## oxygen–indium neutral-atom pair in isolation, unrestricted formalism, lowest electronic state obtained
scalar-relativistic Hartree-Fock results
remark: unlike r2SCAN's
net number of unpaired electrons at 0.25 Å: 3
net number of unpaired electrons at 0.3 Å: 3

## rhodium–cesium neutral-atom pair in isolation, unrestricted formalism, lowest electronic state obtained
scalar-relativistic r²SCAN results
net number of unpaired electrons at 1 Å: 0.00
net number of unpaired electrons at 1.1 Å: 0.00
net number of unpaired electrons at 1.2 Å: 0.00
net number of unpaired electrons at 1.3 Å: 0.00
net number of unpaired electrons at 1.4 Å: 0.00
net number of unpaired electrons at 1.5 Å: 0.00

## beryllium–tungsten neutral-atom pair in isolation, unrestricted formalism, lowest electronic state obtained
scalar-relativistic PBE0 results
remark: unlike r2SCAN's
net number of unpaired electrons at 0.25 Å: 2
net number of unpaired electrons at 0.3 Å: 2
net number of unpaired electrons at 0.35 Å: 2

## manganese–molybdenum neutral-atom pair in isolation, unrestricted formalism, lowest electronic state obtained
scalar-relativistic r²SCAN results
remark: spin-contaminated, so the true ground state's may differ
net number of unpaired electrons at 1.2 Å: 1
net number of unpaired electrons at 1.3 Å: 1
net number of unpaired electrons at 1.4 Å: 1
net number of unpaired electrons at 1.6 Å: 1
net number of unpaired electrons at 1.8 Å: 1
net number of unpaired electrons at 2 Å: 1

## an isolated pair of neutral S and Mn atoms, lowest electronic state found, spin-unrestricted
scalar-relativistic Hartree-Fock results
remark: unlike r2SCAN's
net number of unpaired electrons at 0.7 Å: 1
net number of unpaired electrons at 0.9 Å: 3
net number of unpaired electrons at 1 Å: 5

## aluminum–palladium neutral-atom pair in isolation, unrestricted formalism, lowest electronic state obtained
scalar-relativistic r²SCAN results
net number of unpaired electrons at 1.8 Å: 1
net number of unpaired electrons at 2 Å: 1

## an isolated pair of neutral Cr and Rh atoms, lowest electronic state found, spin-unrestricted
scalar-relativistic MP2 results
remark: less sure, as one determinant describes the pair poorly; unlike r2SCAN's
net number of unpaired electrons at 1.6 Å: 1
net number of unpaired electrons at 1.8 Å: 1
net number of unpaired electrons at 2 Å: 5

## an isolated pair of neutral Ru and Ir atoms, lowest electronic state found, spin-unrestricted
scalar-relativistic MP2 results
remark: unlike r2SCAN's
net number of unpaired electrons at 1 Å: 5